First-principles data

| Crystal | System | Method | Te partial atomic charge (Hirshfeld) [e] | H partial atomic charge (Hirshfeld) [e] | I partial atomic charge (Hirshfeld) [e] |
|---|---|---|---|---|---|
| gaseous TeHI | name: hydridoiodotellurium | ωB97X-D3(BJ) | 0.06 | 0.01 | -0.07 |